{"formula": "Ba2CdCu", "sg": "R3m, no. 160", "case": "on the lattice of Ba2AgCu", "xc": "r²SCAN", "lowest optical phonon at the zone centre (negative if imaginary) [cm⁻¹]": 42.61}
{"formula": "AsB2In4N4P", "sg": "Cm, no. 8", "xc": "r²SCAN", "volume [Å³ per atom]": 15}
{"formula": "Ba2O6ScTa", "sg": "Amm2, no. 38", "xc": "r²SCAN", "volume [Å³ per atom]": 14}
{"formula": "CaCd2O3", "sg": "P-3m1", "xc": "r²SCAN", "density [g/cm³]": 6.480, "mean distance to the nearest neighbour [Å]": 2.368, "lattice constant a [Å]": 3.378, "lattice constant c [Å]": 8.115, "mean distance from the Ca site to its 6 nearest neighbours [Å]": 2.366}
{"formula": "Nb3Ge2Sn", "sg": "P3m1", "xc": "r²SCAN+SOC", "volume [Å³ per atom]": 22}
{"formula": "ordered NaAl0.5Ga0.5S2", "sg": "I-4, no. 82", "xc": "MS-PBEl", "hole mass (harmonic mean over directions) [m_e]": 0.838}
{"formula": "Al3Nb4", "sg": "P6/mmm, no. 191", "xc": "PET-MAD-S 1.6 (machine-learned potential)", "formation energy [eV per atom]": -0.4}
{"formula": "NbPdGe", "sg": "P-62m", "xc": "optB88-vdW", "density of states within about 0.2 eV of the Fermi level [states/eV per atom]": 0.888}